Computed values

We ran transition-state theory on rev-vdW-DF2//r²SCAN+rVV10 on (2,4-dimethylpentadienyl)(ethylcyclopentadienyl)ruthenium adsorbed on a-SiO₂ with a surface OH coverage of 4.1 per nm² (slab cell with a surface area of 1.45 nm²) (remark: not checked against measurements; one patch of a glass that a learned potential made; the slab has a lower form) and found that its Arrhenius activation energy for molecular desorption (250 °C) is 0.99 eV, its log10 of the rate coefficient for molecular desorption in s⁻¹ at 150 °C is 6.4, its log10 of the rate coefficient for molecular desorption in s⁻¹ at 250 °C is 8.6, its log10 of the rate coefficient for molecular desorption in s⁻¹ at 350 °C is 10.2 and its log10 of the rate coefficient for molecular desorption in s⁻¹ at 450 °C is 11.2.